First-principles data

diamond (C), nearest-neighbor S_C–H_i pair, net spin 0 μB at charge +1 and 1 μB at charge 0 by HSE06 -> (+1/0) level relative to the valence band maximum 4.04 eV, (+1/0) level's depth below the conduction band minimum 1.25 eV
monoclinic HfO2, nearest-neighbor F_O–Nb_Hf pair, charge +1, spin 1/2, on the O site with 3 Hf at a mean 2.08 Å, about C1 symmetry, nucleus: O with 1 Nb at 2.08 Å and 3 Hf at 2.17 to 2.28 Å, 2.08 Å from the atom with the most spin by r²SCAN on HSE06 geometries -> eQV_zz/h at the ¹⁷O nucleus -1.60 MHz, N↑ − N↓ in the atom's Voronoi cell 0.032 electrons